DFT results

[r2SCAN] Sc5Ge2As (I4/mcm): bare plasma frequency ωpl = 2.08 eV, root mean square (RMS) electron velocity on the Fermi surface = 2.08 ×10⁵ m/s, ρ0 × λ = 26.2 ×10⁻¹⁶ Ω m², min. plasma freq. = 1.93 eV, maximum plasma frequency = 2.15 eV, ρλ along the most favorable axis = 24.9 ×10⁻¹⁶ Ω m²
[r2SCAN] TiPd12Sb3 (P4/mmm): bare plasma frequency ωpl = 3.00 eV, root mean square (RMS) electron velocity on the Fermi surface = 2.82 ×10⁵ m/s, ρ0 × λ = 17.1 ×10⁻¹⁶ Ω m², min. plasma freq. = 2.36 eV, maximum plasma frequency = 3.28 eV, ρλ along the most favorable axis = 14.7 ×10⁻¹⁶ Ω m²
[r2SCAN] CaYRh2 (P4/mmm): bare plasma frequency ωpl = 5.92 eV, root mean square (RMS) electron velocity on the Fermi surface = 8.57 ×10⁵ m/s, ρ0 × λ = 12.3 ×10⁻¹⁶ Ω m², min. plasma freq. = 5.87 eV, maximum plasma frequency = 5.94 eV, ρλ along the most favorable axis = 12.2 ×10⁻¹⁶ Ω m²
[r2SCAN] La2TaPt3Si4 (P-4m2): bare plasma frequency ωpl = 3.24 eV, root mean square (RMS) electron velocity on the Fermi surface = 4.52 ×10⁵ m/s, ρ0 × λ = 26.0 ×10⁻¹⁶ Ω m², min. plasma freq. = 1.46 eV, maximum plasma frequency = 3.83 eV, ρλ along the most favorable axis = 19.7 ×10⁻¹⁶ Ω m²
[r2SCAN] YCoIn5 (P4/mmm): bare plasma frequency ωpl = 4.38 eV, root mean square (RMS) electron velocity on the Fermi surface = 7.24 ×10⁵ m/s, ρ0 × λ = 19.2 ×10⁻¹⁶ Ω m², min. plasma freq. = 3.45 eV, maximum plasma frequency = 4.77 eV, ρλ along the most favorable axis = 16.5 ×10⁻¹⁶ Ω m²
[r2SCAN] PtAu5Zn8 (I-4): bare plasma frequency ωpl = 5.86 eV, root mean square (RMS) electron velocity on the Fermi surface = 8.54 ×10⁵ m/s, ρ0 × λ = 13.1 ×10⁻¹⁶ Ω m², min. plasma freq. = 5.72 eV, maximum plasma frequency = 6.12 eV, ρλ along the most favorable axis = 11.8 ×10⁻¹⁶ Ω m²
[r2SCAN] GdIr3B2 (P6/mmm): bare plasma frequency ωpl = 4.00 eV, root mean square (RMS) electron velocity on the Fermi surface = 7.74 ×10⁵ m/s, ρ0 × λ = 25.2 ×10⁻¹⁶ Ω m², min. plasma freq. = 3.81 eV, maximum plasma frequency = 4.35 eV, ρλ along the most favorable axis = 24.3 ×10⁻¹⁶ Ω m²
[r2SCAN] LaNb2Ni9 (R-3m): bare plasma frequency ωpl = 2.26 eV, root mean square (RMS) electron velocity on the Fermi surface = 1.98 ×10⁵ m/s, ρ0 × λ = 20.4 ×10⁻¹⁶ Ω m², min. plasma freq. = 2.19 eV, maximum plasma frequency = 2.38 eV, ρλ along the most favorable axis = 19.1 ×10⁻¹⁶ Ω m²
[r2SCAN] Ti5Zn (P-62m): bare plasma frequency ωpl = 1.46 eV, root mean square (RMS) electron velocity on the Fermi surface = 1.79 ×10⁵ m/s, ρ0 × λ = 44.1 ×10⁻¹⁶ Ω m², min. plasma freq. = 1.23 eV, maximum plasma frequency = 1.85 eV, ρλ along the most favorable axis = 29.4 ×10⁻¹⁶ Ω m²
[r2SCAN] Ba2Ag3Ge (Pmm2): bare plasma frequency ωpl = 2.78 eV, root mean square (RMS) electron velocity on the Fermi surface = 3.48 ×10⁵ m/s, ρ0 × λ = 25.2 ×10⁻¹⁶ Ω m², min. plasma freq. = 2.28 eV, maximum plasma frequency = 3.37 eV, ρλ along the most favorable axis = 19.2 ×10⁻¹⁶ Ω m²
[r2SCAN] La7Pt5 (C2/m): bare plasma frequency ωpl = 2.39 eV, root mean square (RMS) electron velocity on the Fermi surface = 2.92 ×10⁵ m/s, ρ0 × λ = 27.1 ×10⁻¹⁶ Ω m², min. plasma freq. = 2.26 eV, maximum plasma frequency = 2.57 eV, ρλ along the most favorable axis = 24.1 ×10⁻¹⁶ Ω m²
[r2SCAN+rVV10] Sr2In3Bi2 (C2/m): bare plasma frequency ωpl = 3.82 eV, root mean square (RMS) electron velocity on the Fermi surface = 6.55 ×10⁵ m/s, ρ0 × λ = 24.7 ×10⁻¹⁶ Ω m², min. plasma freq. = 2.30 eV, maximum plasma frequency = 4.74 eV, ρλ along the most favorable axis = 17.4 ×10⁻¹⁶ Ω m²
[r2SCAN+rVV10] Bi3OTe3 (P63/m): bare plasma frequency ωpl = 4.18 eV, root mean square (RMS) electron velocity on the Fermi surface = 11.0 ×10⁵ m/s, ρ0 × λ = 32.8 ×10⁻¹⁶ Ω m², min. plasma freq. = 0.72 eV, maximum plasma frequency = 7.17 eV, ρλ along the most favorable axis = 11.2 ×10⁻¹⁶ Ω m²
[r2SCAN] Zr5In3Se (P63/mcm): bare plasma frequency ωpl = 2.07 eV, root mean square (RMS) electron velocity on the Fermi surface = 2.40 ×10⁵ m/s, ρ0 × λ = 29.6 ×10⁻¹⁶ Ω m², min. plasma freq. = 1.90 eV, maximum plasma frequency = 2.38 eV, ρλ along the most favorable axis = 23.3 ×10⁻¹⁶ Ω m²
[r2SCAN] Sr2Pd2Ag (Immm): bare plasma frequency ωpl = 4.28 eV, root mean square (RMS) electron velocity on the Fermi surface = 7.55 ×10⁵ m/s, ρ0 × λ = 20.7 ×10⁻¹⁶ Ω m², min. plasma freq. = 3.72 eV, maximum plasma frequency = 4.62 eV, ρλ along the most favorable axis = 18.7 ×10⁻¹⁶ Ω m²
[r2SCAN] Y5Co2B6 (R-3m): bare plasma frequency ωpl = 2.06 eV, root mean square (RMS) electron velocity on the Fermi surface = 2.68 ×10⁵ m/s, ρ0 × λ = 33.4 ×10⁻¹⁶ Ω m², min. plasma freq. = 1.14 eV, maximum plasma frequency = 2.40 eV, ρλ along the most favorable axis = 25.3 ×10⁻¹⁶ Ω m²
[r2SCAN] RhPd7Pt4 (P-3m1): bare plasma frequency ωpl = 6.47 eV, root mean square (RMS) electron velocity on the Fermi surface = 3.89 ×10⁵ m/s, ρ0 × λ = 5.86 ×10⁻¹⁶ Ω m², min. plasma freq. = 5.03 eV, maximum plasma frequency = 7.08 eV, ρλ along the most favorable axis = 4.84 ×10⁻¹⁶ Ω m²
[r2SCAN] PuAuAs2 (P4/nmm): bare plasma frequency ωpl = 3.51 eV, root mean square (RMS) electron velocity on the Fermi surface = 6.50 ×10⁵ m/s, ρ0 × λ = 34.9 ×10⁻¹⁶ Ω m², min. plasma freq. = 0.25 eV, maximum plasma frequency = 4.29 eV, ρλ along the most favorable axis = 23.3 ×10⁻¹⁶ Ω m²
[r2SCAN] La2AuGa (P21/m): bare plasma frequency ωpl = 2.37 eV, root mean square (RMS) electron velocity on the Fermi surface = 2.90 ×10⁵ m/s, ρ0 × λ = 28.1 ×10⁻¹⁶ Ω m², min. plasma freq. = 2.10 eV, maximum plasma frequency = 2.80 eV, ρλ along the most favorable axis = 21.2 ×10⁻¹⁶ Ω m²
[r2SCAN+rVV10] CsCd4Sb3 (P4/mmm): bare plasma frequency ωpl = 0.65 eV, root mean square (RMS) electron velocity on the Fermi surface = 2.56 ×10⁵ m/s, ρ0 × λ = 405 ×10⁻¹⁶ Ω m², min. plasma freq. = 0.14 eV, maximum plasma frequency = 0.79 eV, ρλ along the most favorable axis = 280 ×10⁻¹⁶ Ω m²
[r2SCAN] CaAu3InAl (C2/c): bare plasma frequency ωpl = 4.34 eV, root mean square (RMS) electron velocity on the Fermi surface = 6.73 ×10⁵ m/s, ρ0 × λ = 19.1 ×10⁻¹⁶ Ω m², min. plasma freq. = 3.01 eV, maximum plasma frequency = 5.96 eV, ρλ along the most favorable axis = 11.0 ×10⁻¹⁶ Ω m²
[r2SCAN] YbNiAl2 (Cmcm): bare plasma frequency ωpl = 3.01 eV, root mean square (RMS) electron velocity on the Fermi surface = 2.10 ×10⁵ m/s, ρ0 × λ = 14.7 ×10⁻¹⁶ Ω m², min. plasma freq. = 2.65 eV, maximum plasma frequency = 3.38 eV, ρλ along the most favorable axis = 11.7 ×10⁻¹⁶ Ω m²
[r2SCAN] Nb5AlSn2 (I4/mcm): bare plasma frequency ωpl = 2.91 eV, root mean square (RMS) electron velocity on the Fermi surface = 3.18 ×10⁵ m/s, ρ0 × λ = 20.6 ×10⁻¹⁶ Ω m², min. plasma freq. = 2.49 eV, maximum plasma frequency = 3.60 eV, ρλ along the most favorable axis = 15.6 ×10⁻¹⁶ Ω m²
[r2SCAN] Ti3Pd4Zn2 (C2/m): bare plasma frequency ωpl = 2.47 eV, root mean square (RMS) electron velocity on the Fermi surface = 2.59 ×10⁵ m/s, ρ0 × λ = 23.1 ×10⁻¹⁶ Ω m², min. plasma freq. = 2.20 eV, maximum plasma frequency = 2.71 eV, ρλ along the most favorable axis = 19.2 ×10⁻¹⁶ Ω m²
[r2SCAN] Tb2Pd2Sn (P4/mbm): bare plasma frequency ωpl = 4.19 eV, root mean square (RMS) electron velocity on the Fermi surface = 5.50 ×10⁵ m/s, ρ0 × λ = 16.5 ×10⁻¹⁶ Ω m², min. plasma freq. = 3.57 eV, maximum plasma frequency = 5.21 eV, ρλ along the most favorable axis = 12.0 ×10⁻¹⁶ Ω m²
[r2SCAN+rVV10] Sr2Pd2Sb (C2/c): bare plasma frequency ωpl = 1.93 eV, root mean square (RMS) electron velocity on the Fermi surface = 2.97 ×10⁵ m/s, ρ0 × λ = 42.1 ×10⁻¹⁶ Ω m², min. plasma freq. = 1.54 eV, maximum plasma frequency = 2.32 eV, ρλ along the most favorable axis = 33.0 ×10⁻¹⁶ Ω m²
[r2SCAN] MgRhSb (Pnma): bare plasma frequency ωpl = 3.57 eV, root mean square (RMS) electron velocity on the Fermi surface = 4.07 ×10⁵ m/s, ρ0 × λ = 17.9 ×10⁻¹⁶ Ω m², min. plasma freq. = 2.57 eV, maximum plasma frequency = 4.62 eV, ρλ along the most favorable axis = 11.0 ×10⁻¹⁶ Ω m²
[r2SCAN] TaV2Al4 (I4/mmm): bare plasma frequency ωpl = 2.30 eV, root mean square (RMS) electron velocity on the Fermi surface = 2.26 ×10⁵ m/s, ρ0 × λ = 23.9 ×10⁻¹⁶ Ω m², min. plasma freq. = 1.99 eV, maximum plasma frequency = 2.44 eV, ρλ along the most favorable axis = 21.9 ×10⁻¹⁶ Ω m²
[r2SCAN] Ti4C3N (R-3m): bare plasma frequency ωpl = 4.48 eV, root mean square (RMS) electron velocity on the Fermi surface = 6.71 ×10⁵ m/s, ρ0 × λ = 17.0 ×10⁻¹⁶ Ω m², min. plasma freq. = 3.55 eV, maximum plasma frequency = 4.88 eV, ρλ along the most favorable axis = 14.4 ×10⁻¹⁶ Ω m²
[r2SCAN] YRu2GeSi (I4mm): bare plasma frequency ωpl = 4.50 eV, root mean square (RMS) electron velocity on the Fermi surface = 5.67 ×10⁵ m/s, ρ0 × λ = 14.3 ×10⁻¹⁶ Ω m², min. plasma freq. = 3.98 eV, maximum plasma frequency = 5.39 eV, ρλ along the most favorable axis = 10.4 ×10⁻¹⁶ Ω m²
[r2SCAN+rVV10] HfNbTe4 (P-3m1): bare plasma frequency ωpl = 2.76 eV, root mean square (RMS) electron velocity on the Fermi surface = 4.63 ×10⁵ m/s, ρ0 × λ = 31.4 ×10⁻¹⁶ Ω m², min. plasma freq. = 0.71 eV, maximum plasma frequency = 3.34 eV, ρλ along the most favorable axis = 21.4 ×10⁻¹⁶ Ω m²
[r2SCAN] ZnGaCr4Se8 (F-43m): bare plasma frequency ωpl = 1.74 eV, root mean square (RMS) electron velocity on the Fermi surface = 2.46 ×10⁵ m/s, ρ0 × λ = 46.5 ×10⁻¹⁶ Ω m², transport spin polarization = 21 %